Simulation summary

- amorphous Ta₂O₅ film surface with an areal OH density of 4.7/nm², reaction O-H* + MoOCl4 → O-MoOCl3* + HCl, in-plane cell area 1.27 nm², pressure of the gas 10 Pa: transition-state theory on HSE06-D3(BJ)//r2SCAN+rVV10 (remark: r2SCAN+rVV10 missed its lab check on sticking probabilities; a lower path may exist; a proton moves first, over the path's highest saddle; includes a surface proton's move; one patch of a glass that a learned potential made; other bonds change too; the slab has a lower form) Arrhenius activation energy for reaction from the adsorbed state (250 °C) 0.21 eV, log10(k/s⁻¹) from the adsorbed state at 250 °C 10.5
- bare Mo(110), reaction Si(nPr)(OMe)3 → SiC5H13O2* + CH2O* + H* (in which further bonds part too; Si(nPr)(OMe)3 = trimethoxy(propyl)silane), 1.12 nm² cell, gas at 10 Pa: transition-state theory on optB88-vdW//r2SCAN+rVV10 (remark: r2SCAN+rVV10 missed its lab check on sticking probabilities; the adsorbed molecule has a nearly broken bond; with estimated vibrations) Arrhenius activation energy for reaction from the adsorbed state (250 °C) 0.38 eV, log10(k/s⁻¹) from the adsorbed state at 250 °C 9.6
- amorphous HfO₂ film surface with an areal OH density of 6.7/nm², reaction [C2H5O]* + MoO2Cl2 → Cl* + [C2H5O]MoO2Cl at a full inhibitor layer of ethanol (bound by EtOH + OH* → C2H5O* + H2O; 5.9 per nm²), in-plane cell area 1.19 nm², pressure of the gas 10 Pa: transition-state theory on optB88-vdW//r2SCAN+rVV10 (remark: not checked against measurements; from a constrained structure, not a true saddle; one patch of a glass that a learned potential made; the constraint may raise the top; with estimated vibrations) Arrhenius activation energy for reaction from the adsorbed state (400 °C) 0.47 eV, log10(k/s⁻¹) from the adsorbed state at 400 °C 8.2, log10 of the probability of reaction per gas-surface collision at 400 °C -4.1
- bare TiN(100), reaction Ru(dmbd)(CO)3 → Ru(CO)3* + dmbd* (Ru(dmbd)(CO)3 = tricarbonyl(2,3-dimethylbutadiene)ruthenium) at a full inhibitor layer of pyridine (bound by pyridine → C5H4N* + ½ H2; 4.5 per nm²), 1.78 nm² cell, gas at 10 Pa: transition-state theory on r2SCAN+rVV10 (remark: not checked against measurements; from a constrained structure, not a true saddle; its electronic state is in doubt; with estimated vibrations) Arrhenius activation energy for reaction from the adsorbed state (250 °C) 5.84 eV, log₁₀ of the Arrhenius prefactor for the surface reaction starting from the adsorbed state, in s⁻¹, at 250 °C 11.1, log10(k/s⁻¹) from the adsorbed state at 250 °C -45.2
- bare copper(111), reaction [C6H5S]* + Hf(NMe2)4 → NMe2* + [C6H5S]Hf(NMe2)3 (Hf(NMe2)4 = tetrakis(dimethylamido)hafnium) at a full inhibitor layer of benzenethiol (bound by PhSH → C6H5S* + ½ H2; 5.4 per nm²), in-plane cell area 1.48 nm², pressure of the gas 10 Pa: transition-state theory on optB88-vdW//r2SCAN+rVV10 (remark: not checked against measurements; a lower path may exist; an inhibitor lifts off the surface, over an unknown barrier; from a constrained structure, not a true saddle; with estimated vibrations) Arrhenius activation energy for reaction from the adsorbed state (250 °C) 10.92 eV, log10(k/s⁻¹) from the adsorbed state at 250 °C -95.3, log10 of the probability of reaction per gas-surface collision at 250 °C -106.9
- amorphous Si3N4 with 4.3 NH2 and 4.3 NH per nm², reaction N-H* + MoO2Br2 → N-MoO2Br* + HBr at a full inhibitor layer of acetylacetone (enol) (bound by Hacac + NH2* → C5H7O2* + NH3; 3.4 per nm²), 1.16 nm² cell, gas at 10 Pa: transition-state theory on HSE06-D3(BJ)//r2SCAN+rVV10 (remark: not checked against measurements; a higher saddle may lie on the way; an unconfirmed saddle; its edge-sharing tetrahedra may be unusually reactive; one patch of a glass that a learned potential made; the slab has a lower form; with estimated vibrations) Arrhenius activation energy for reaction from the adsorbed state (400 °C) 2.38 eV, log10(k/s⁻¹) from the adsorbed state at 400 °C -4.6, log10 of the probability of reaction per gas-surface collision at 400 °C -14.4
- bare tungsten(110), reaction HfI4 → HfI3* + I* at a full inhibitor layer of acetic acid (bound by AcOH → C2H3O2* + ½ H2; 7.4 per nm²), less one molecule per cell,, in-plane cell area 1.48 nm², pressure of the gas 10 Pa: transition-state theory on optB88-vdW//r2SCAN+rVV10 (remark: not checked against measurements; the inhibitors move aside, over an unknown barrier; with estimated vibrations) Arrhenius activation energy for reaction from the adsorbed state (250 °C) 1.66 eV, log10(k/s⁻¹) from the adsorbed state at 250 °C -3.8, log10 of the reverse rate constant in s⁻¹ at 250 °C 11.6, log10 of the forward rate per site in s⁻¹ at 250 °C, ignoring the reverse reaction -12.4
- amorphous SiO2 with 4.1 OH per nm², reaction O-H* + HfCp(NMe2)3 → O-Hf(C5H5)(NMe2)2* + HNMe2 (HfCp(NMe2)3 = (cyclopentadienyl)tris(dimethylamido)hafnium) at a full inhibitor layer of trimethoxy(propyl)silane (bound by Si(nPr)(OMe)3 + H* → SiC5H13O2* + CH4O; 2.8 per nm²), less one molecule per cell,, 1.45 nm² cell, gas at 10 Pa: transition-state theory on ωB97M-V//r2SCAN+rVV10 (remark: not checked against measurements; from a constrained structure, not a true saddle; one patch of a glass that a learned potential made; the slab has a lower form; the top may be a constrained point on the way into the layer; with estimated vibrations) Arrhenius activation energy for reaction from the adsorbed state (250 °C) 1.00 eV, log10(k/s⁻¹) from the adsorbed state at 250 °C 0.6, log10 of the probability of reaction per gas-surface collision at 250 °C -9.5
- Cu2O(100) with 5.6 bridging OH per nm² (a model of copper's native oxide), reaction [C2H5O]* + MoCl5 → Cl* + [C2H5O]MoCl4 at a full inhibitor layer of ethanol (bound by EtOH + OH* → C2H5O* + H2O; 5.6 per nm²), 1.43 nm² cell, gas at 10 Pa: transition-state theory on r2SCAN+rVV10 (remark: not checked against measurements; from a constrained structure, not a true saddle; the adsorbed precursor is ionized, so this holds only at about one per cell; with estimated vibrations) Arrhenius activation energy for reaction from the adsorbed state (400 °C) 0.50 eV, log₁₀ of the Arrhenius prefactor for the surface reaction starting from the adsorbed state, in s⁻¹, at 400 °C 13.1, log10(k/s⁻¹) from the adsorbed state at 400 °C 9.4
- bare ruthenium(0001), reaction Hf(NMe2)4 → C8H23HfN4* + H* (by C-H scission; Hf(NMe2)4 = tetrakis(dimethylamido)hafnium) at a full inhibitor layer of bis(dimethylamino)dimethylsilane (bound by SiMe2(NMe2)2 → SiC6H17N2* + ½ H2; 1.9 per nm²), less one molecule per cell,, in-plane cell area 1.57 nm², pressure of the gas 10 Pa: transition-state theory on rev-vdW-DF2//r2SCAN+rVV10 (remark: not checked against measurements; an unconfirmed saddle; with estimated vibrations) Arrhenius activation energy for reaction from the adsorbed state (250 °C) 0.53 eV, log10(k/s⁻¹) from the adsorbed state at 250 °C 3.5, log10 of the reverse rate constant in s⁻¹ at 250 °C 2.9, log10 of the probability of reaction per gas-surface collision at 250 °C -7.0
- amorphous Al₂O₃ film surface with an areal OH density of 7.2/nm², reaction O-H* + Hf(NMe2)4 → O-Hf(NMe2)3* + HNMe2 (Hf(NMe2)4 = tetrakis(dimethylamido)hafnium) at a full inhibitor layer of bis(dimethylamino)dimethylsilane (bound by SiMe2(NMe2)2 + H* → SiC4H12N* + C2H7N; 1.8 per nm²), in-plane cell area 1.11 nm², pressure of the gas 10 Pa: transition-state theory on optB88-vdW//r2SCAN+rVV10 (remark: not checked against measurements; one patch of a glass that a learned potential made; the slab has a lower form; the top may be a constrained point on the way into the layer; with estimated vibrations) Arrhenius activation energy for reaction from the adsorbed state (250 °C) 0.31 eV, log10(k/s⁻¹) from the adsorbed state at 250 °C 5.2, log10 of the reverse rate constant in s⁻¹ at 250 °C 5.3, log10 of the probability of reaction per gas-surface collision at 250 °C -6.8
- SiC (4H polytype, (0001) surface, one OH bound to each top Si), reaction O-H* + HfCl4 → O-HfCl3* + HCl, in-plane cell area 0.98 nm², pressure of the gas 10 Pa: transition-state theory on optB88-vdW//r2SCAN+rVV10 (remark: r2SCAN+rVV10 missed its lab check on sticking probabilities; an unconfirmed saddle; on the hexagonally stacked one of this polytype's two terraces; with estimated vibrations) Arrhenius activation energy for reaction from the adsorbed state (250 °C) 0.32 eV, log10(k/s⁻¹) from the adsorbed state at 250 °C 10.8, log10 of the reverse rate constant in s⁻¹ at 250 °C 5.1, log10 of the probability of reaction per gas-surface collision at 250 °C 0.0
- amorphous TiO2 with 4.1 OH per nm², reaction O-H* + Ti(NMe2)4 → O-Ti(NMe2)3* + HNMe2 (Ti(NMe2)4 = tetrakis(dimethylamido)titanium) at a full inhibitor layer of aniline (bound by aniline + OH* → C6H6N* + H2O; 2.7 per nm²), less one molecule per cell,, 1.46 nm² cell, gas at 10 Pa: transition-state theory on HSE06-D3(BJ)//r2SCAN+rVV10 (remark: not checked against measurements; one patch of a glass that a learned potential made; with estimated vibrations) Arrhenius activation energy for reaction from the adsorbed state (250 °C) 0.72 eV, log10(k/s⁻¹) from the adsorbed state at 250 °C 6.1, log10 of the reverse rate constant in s⁻¹ at 250 °C -1.3, log10 of the probability of reaction per gas-surface collision at 250 °C -0.7
- amorphous WO3 with 4.1 OH per nm² (a model of tungsten's native oxide), reaction [C4H12NSi]H* + MoO2Cl2 → [C4H12NSi]MoO2Cl* + HCl at a full inhibitor layer of bis(dimethylamino)dimethylsilane (bound by SiMe2(NMe2)2 + 2 H* → SiC4H13N* + C2H7N; 2.0 per nm²), 1.46 nm² cell, gas at 10 Pa: transition-state theory on optB88-vdW//r2SCAN+rVV10 (remark: not checked against measurements; from a constrained structure, not a true saddle; one patch of a glass that a learned potential made; other bonds change too; the reference layer relaxed to a lower form; with estimated vibrations) Arrhenius activation energy for reaction from the adsorbed state (400 °C) 0.92 eV, log10(k/s⁻¹) from the adsorbed state at 400 °C 6.3, log10 of the probability of reaction per gas-surface collision at 400 °C -4.7
- OH-terminated a-MoO₃ (4.1 OH/nm²) as a model for molybdenum native oxide, reaction O-H* + HfCl4 → O-HfCl3* + HCl at a full inhibitor layer of 3-hexyne (bound by hexyne + H* → C6H11*; 2.7 per nm²), less one molecule per cell,, in-plane cell area 1.46 nm², pressure of the gas 10 Pa: transition-state theory on optB88-vdW//r2SCAN+rVV10 (remark: not checked against measurements; a surface atom is drawn up, over an unknown barrier; from a constrained structure, not a true saddle; one patch of a glass that a learned potential made; the products lie above the transition state; with estimated vibrations) Arrhenius activation energy for reaction from the adsorbed state (250 °C) 0.28 eV, log10(k/s⁻¹) from the adsorbed state at 250 °C 10.4, log10 of the probability of reaction per gas-surface collision at 250 °C -0.1
- Si(100)-(2×1) with two H per dimer, one on each dimer atom, reaction Si-H* + HfCl4 → Si-Cl* + HfHCl3, in-plane cell area 1.18 nm², pressure of the gas 10 Pa: transition-state theory on optB88-vdW//r2SCAN+rVV10 (remark: r2SCAN+rVV10 missed its lab check on sticking probabilities) Arrhenius activation energy for reaction from the adsorbed state (250 °C) 1.14 eV, log10(k/s⁻¹) from the adsorbed state at 250 °C 1.0, log10 of the reverse rate constant in s⁻¹ at 250 °C 10.6, log10 of the probability of reaction per gas-surface collision at 250 °C -10.8
- bare platinum(111), reaction Ru(dmbd)(CO)3 → C9H9O3Ru* + H* (by C-H scission; Ru(dmbd)(CO)3 = tricarbonyl(2,3-dimethylbutadiene)ruthenium), in-plane cell area 1.07 nm², pressure of the gas 10 Pa: transition-state theory on optB88-vdW//r2SCAN+rVV10 (remark: r2SCAN+rVV10 missed its lab check on sticking probabilities; its electronic state is in doubt; the adsorbed molecule has a nearly broken bond; with estimated vibrations) Arrhenius activation energy for reaction from the adsorbed state (250 °C) 0.62 eV, log10(k/s⁻¹) from the adsorbed state at 250 °C 7.0
- bare Co(0001), reaction BuSH → SBu* + H* (by S-H scission; BuSH = butanethiol), 0.84 nm² cell, gas at 10 Pa: transition-state theory on rev-vdW-DF2//r2SCAN+rVV10 (remark: this method missed its lab check on sticking probabilities) Arrhenius activation energy for reaction from the adsorbed state (250 °C) 0.21 eV, log10(k/s⁻¹) from the adsorbed state at 250 °C 10.4, log10 of the reverse rate constant in s⁻¹ at 250 °C 0.1, log10 of the probability of reaction per gas-surface collision at 250 °C 0.0
- bare C54-TiSi₂(001) slab, reaction [C4H7O]* + Ru(tmm)(CO)3 → [C4H7O]Ru(tmm)(CO)2* + CO (Ru(tmm)(CO)3 = tricarbonyl(trimethylenemethane)ruthenium) at a full inhibitor layer of butanal (bound by butanal → C4H7O* + H*; 3.8 per nm²), less one molecule per cell,, in-plane cell area 1.57 nm², pressure of the gas 10 Pa: transition-state theory on rev-vdW-DF2//r2SCAN+rVV10 (remark: not checked against measurements; a spectator ligand has slipped on or left its metal; the slab has a lower form; with estimated vibrations) Arrhenius activation energy for reaction from the adsorbed state (250 °C) 1.79 eV, log10(k/s⁻¹) from the adsorbed state at 250 °C -5.8, log10 of the reverse rate constant in s⁻¹ at 250 °C 12.2, kB T² d ln k_des/dT for the gaseous product at 250 °C 0.31 eV, log10 of the desorption rate constant of the gaseous product in s⁻¹ at 250 °C 12.7, log10 of the probability of reaction per gas-surface collision at 250 °C -17.8
- disordered RuO2 layer on Ru(0001), with 3.8 OH per nm² (a model of ruthenium's native oxide), reaction [C6H5N]H* + Hf(NMe2)4 → [C6H5N]Hf(NMe2)3* + HNMe2 (Hf(NMe2)4 = tetrakis(dimethylamido)hafnium) at a full inhibitor layer of aniline (bound by aniline + OH* → C6H6N* + H2O; 3.8 per nm²), less one molecule per cell,, 1.57 nm² cell, gas at 10 Pa: transition-state theory on optB88-vdW//r2SCAN+rVV10 (remark: not checked against measurements; its electronic state is in doubt; one patch of a glass that a learned potential made; with estimated vibrations) Arrhenius activation energy for reaction from the adsorbed state (250 °C) 1.03 eV, log10(k/s⁻¹) from the adsorbed state at 250 °C 0.1, log10 of the reverse rate constant in s⁻¹ at 250 °C 1.7, log10 of the probability of reaction per gas-surface collision at 250 °C -7.8
- amorphous Si₂N₂O slab bearing NH₂ (1.7 nm⁻²), OH (3.4 nm⁻²) and NH (3.4 nm⁻²), reaction O-H* + MoCl5 → O-MoCl4* + HCl at a full inhibitor layer of (dimethylamino)trimethylsilane (bound by SiMe3(NMe2) + H* → SiC3H9* + C2H7N; 2.5 per nm²), less one molecule per cell,, in-plane cell area 1.18 nm², pressure of the gas 10 Pa: transition-state theory on rev-vdW-DF2//r2SCAN+rVV10 (remark: not checked against measurements; an unconfirmed saddle; its edge-sharing tetrahedra may be unusually reactive; one patch of a glass that a learned potential made; the slab has a lower form; with estimated vibrations) Arrhenius activation energy for reaction from the adsorbed state (400 °C) 0.56 eV, log10(k/s⁻¹) from the adsorbed state at 400 °C 5.2, log10 of the reverse rate constant in s⁻¹ at 400 °C -1.5, log10 of the probability of reaction per gas-surface collision at 400 °C -7.9